First-principles data

COH* dissociation to CO* + H* on Si-terminated IrSi(011) (cell axes ordered b < a < c)
functional: harmonic transition-state theory on optB88-vdW//rev-vdW-DF2
remark: the same calculation in rev-vdW-DF2 missed its lab check on barriers
log10 of the forward rate constant in s⁻¹ at 200 °C: 6.7
log10 of the forward rate constant in s⁻¹ at 300 °C: 7.8
log10 of the forward rate constant in s⁻¹ at 400 °C: 8.5
300 °C reverse rate constant per site at unit coverages, log10(k/s⁻¹): -2.3